{"compound": "orthorhombic Cd(OH)F", "space_group": "P2₁2₁2₁, #19", "method": "r²SCAN", "electron density-of-states effective mass [m0]": 0.39, "effective conduction band density of states (300 K) [per cm³]": 6.1e+18, "energy separation between the two lowest conduction bands [eV]": 3.86, "effective hole mass [m0]": 3.6, "hole DOS mass mdh [m0]": 10, "Nv at room temperature [per cm³]": 8.2e+20}
{"compound": "rhombohedral K₂PbSnBr₆", "space_group": "R3, #146", "method": "r²SCAN+rVV10", "electron density-of-states effective mass [m0]": 2.1, "effective conduction band density of states (300 K) [per cm³]": 7.4e+19, "energy separation between the two lowest conduction bands [eV]": 0.00, "effective hole mass [m0]": 0.40, "hole DOS mass mdh [m0]": 0.38, "Nv at room temperature [per cm³]": 5.8e+18}